Calculated properties

1. orthorhombic GaYb (No. 63): DFT-r2SCAN volumetric mass density 8.39 g cm⁻³, signed distance to the hull of all other phases (positive above) 25 meV per atom, cohesive energy E_c 3.03 eV/atom, density of states at the Fermi energy 1.16 per eV per atom
2. AgCr2Te3I (Ima2): DFT-r2SCAN E(lowest non-FM order) − E(FM) 36 meV per magnetic atom
3. tetragonal FeZr6Sb (No. 136): DFT-r2SCAN largest local moment 3.10 Bohr magnetons, saturation magnetic polarisation J_s 0.00 T, absolute spin polarisation at the Fermi level 0.0 %, E(lowest non-FM order) − E(FM) -77.8 meV per magnetic atom
4. rhombohedral V3Li2F8 (No. 166): r2SCAN+rVV10 heat of formation -3.0 eV/atom
5. trigonal RhCuRb2Cl6 (No. 164): HSEsol theoretical electronic band gap 2.1 eV
6. TlAgS (Pnma): HSE06 with spin-orbit coupling theoretical electronic band gap 1.3 eV
7. rhombohedral Mn3BiF12 (No. 148): DFT-PBE heat of formation -2.4 eV/atom
8. tetragonal MoTaCl7 (No. 131): r2SCAN+rVV10 magnetization M 0.0 μB per atom
9. rhombohedral Hf3CaSe6Cl2 (No. 166): DFT-r2SCAN r2SCAN-calculated ε_inf 7.29
10. tetragonal FeBa2IF6 (No. 123): r2SCAN+U magnetization M 0.0 μB per atom
11. Rb3SbS4 (I-43m): DFT-HSE06 theoretical smallest direct gap 3.51 eV
12. red bronze Mo3KO9 (No. 12): r2SCAN+rVV10 heat of formation -2.2 eV/atom
13. NiAs-type ZrTe: DFT-r2SCAN incompressibility 99 GPa
14. hexagonal PbCaSr (No. 189), no spin: DFT-r2SCAN theoretical smallest direct gap 0.09 eV
15. rhombohedral Zr4CeN5 (No. 166), species: O2: DFT-r2SCAN −ΔE_rxn for O2 uptake 9.60 eV per molecule, relative mass taken up as O2 in the first step 2.6 %
16. InSbO4 (Cmmm): DFT-r2SCAN volume per atom 12 Å3/atom